| Compound | Theory | Remark | Result |
|---|---|---|---|
| a-HfO2/largely disordered CaZr interface, with 4.5 interfacial O atoms per nm² | r²SCAN | a learned potential made the glass; this method failed its lab check | gate electrode EWF 3.299 eV |
| Al on amorphous ZrO2 | r²SCAN | a learned potential made the glass; this method failed a lab check: effective work function on HfO₂ | gate electrode EWF 3.622 eV |
| a-Al2O3/crystalline Rh interface | r²SCAN | a learned potential made the glass; this method failed its lab check | gate electrode EWF 5.051 eV |
| a-Al2O3/largely disordered W3Ba interface, with 7 interfacial O atoms per nm² | r²SCAN | a learned potential made the glass; this method failed its lab check | gate electrode EWF 2.970 eV |
| BaCr on amorphous Al2O3 | r²SCAN | a learned potential made the glass; this method failed a lab check: effective work function on HfO₂ | gate electrode EWF 3.362 eV |
| a-SiO2/Mo3W interface | r²SCAN | a learned potential made the glass | gate electrode EWF 3.958 eV; work function of the separated electrode 4.060 eV |
| a-Al2O3/largely disordered SrZr interface | r²SCAN | a learned potential made the glass; this method failed its lab check | gate electrode EWF 3.136 eV |
| a-HfO2/crystalline NbAlN2 interface, with 4.5 interfacial O atoms per nm² | r²SCAN | a learned potential made the glass; this method failed its lab check | gate electrode EWF 4.348 eV |
| a-ZrO2/crystalline Ti3Nb interface, with 7 interfacial O atoms per nm² | r²SCAN | a learned potential made the glass; this method failed its lab check | gate electrode EWF 3.685 eV |
| a-ZrO2/crystalline HfC interface, with 4.5 interfacial O atoms per nm² | r²SCAN | a learned potential made the glass; this method failed its lab check | gate electrode EWF 3.366 eV |
| a-Al2O3/LuRh interface | r²SCAN | a learned potential made the glass; this method failed a lab check: effective work function on HfO₂ | gate electrode EWF 3.680 eV |
| a-HfO2/SbW interface | r²SCAN | a learned potential made the glass; this method failed a lab check: effective work function on HfO₂ | gate electrode EWF 4.467 eV |
| a-HfSiO4/crystalline TiN interface, with 7 interfacial O atoms per nm² | r²SCAN | a learned potential made the glass; this method failed its lab check | gate electrode EWF 5.818 eV |
| ReTi on amorphous ZrO2 | r²SCAN | a learned potential made the glass; this method failed a lab check: effective work function on HfO₂ | gate electrode EWF 3.837 eV |
| a-SiO2/Mo3Nb interface | r²SCAN | a learned potential made the glass | gate electrode EWF 4.077 eV; work function of the separated electrode 3.975 eV |
| crystalline Ni3W on amorphous ZrO2 with 4.5 O/nm² between them | r²SCAN | a learned potential made the glass; this method failed its lab check | gate electrode EWF 4.630 eV |
| a-HfO2/largely disordered Zn3Cd interface | r²SCAN | a learned potential made the glass; this method failed its lab check | gate electrode EWF 3.935 eV |
| a-ZrO2/largely disordered ReTl interface, with 2 interfacial O atoms per nm² | r²SCAN | a learned potential made the glass; this method failed its lab check | gate electrode EWF 4.377 eV |
| a-ZrO2/Ta3Ni interface | r²SCAN | a learned potential made the glass; this method failed a lab check: effective work function on HfO₂ | gate electrode EWF 3.910 eV |
| a-HfSiO4/largely disordered RuZr interface, with 7 interfacial O atoms per nm² | r²SCAN | a learned potential made the glass; this method failed its lab check | gate electrode EWF 4.176 eV |
| a-Al2O3/TiZr interface | r²SCAN | a learned potential made the glass; this method failed a lab check: effective work function on HfO₂ | gate electrode EWF 3.714 eV |
| crystalline W3AlN4 on amorphous HfO2 with 2 O/nm² between them | r²SCAN | a learned potential made the glass; this method failed its lab check | gate electrode EWF 5.031 eV |
| a-ZrO2/largely disordered Pt3Sr interface, with 7 interfacial O atoms per nm² | r²SCAN | a learned potential made the glass; this method failed its lab check | gate electrode EWF 5.235 eV |
| a-ZrO2/crystalline Cr interface, with 2 interfacial O atoms per nm² | r²SCAN | a learned potential made the glass; this method failed its lab check | gate electrode EWF 3.836 eV |